Simulation summary

According to r2SCAN, Zr3Ni2PtZn3 in P-62m has a volume of 16.1 Å³ per atom.